{"formula": "wolframite-type ScNbO4", "sg": "P2/c", "case": "temperature: 300, mass of: Nb, mass: 45.0", "xc": "Boltzmann equation in r2SCAN, with Nb's mass set to 45", "relative coherence contribution to the lattice thermal conductivity at 300 K (BTE, r2SCAN, one element's mass changed) [%]": 6.00, "4-phonon to total scattering rate ratio τ_4ph⁻¹/τ_tot⁻¹ for heat-carrying modes with one element's mass rescaled (phonon BTE, r2SCAN, 300 K) [%]": 4.1, "mean free path Λ_50 at which the normalized cumulative κ_lat reaches 0.5 (r²SCAN BTE, one element's mass modified, T = 300 K) [nm]": 20.3, "κ_L along a at 300 K (BTE, r2SCAN, one element's mass modified) [W/mK]": 9.60, "κ_l,b (300 K, BTE, r2SCAN, mass substitution on one element) [W/mK]": 6.57, "phonon thermal conductivity in the c direction at 300 K from the BTE with r2SCAN force constants and one element assigned a different mass [W/mK]": 11.38}
{"formula": "ScZr3N4", "sg": "Pm-3m", "xc": "Meep, on r2SCAN", "wire-grid extinction ratio (ER) at λ = 365 nm [dB]": 3.8, "365 nm transmittance as a wire-grid polarizer [%]": 75}